Calculated properties

r²SCAN+rVV10 gives a surface Ni atom (bonded to 6 Al and 4 Ni, and to Zr of the adsorbate; 0.2 Å below the adsorbate-free surface's top heavy atom) beside intact adsorbed ZrCl4 on bare NiAl(110) surface (coverage = 1.08/nm2) a shortest bond length Ni-Al of 2.42 Å, a longest bond length Ni-Al of 2.52 Å, a shortest bond length Ni-Ni of 2.77 Å, a longest bond length Ni-Ni of 2.87 Å and a bond length Ni-Zr (to the adsorbate) of 2.38 Å.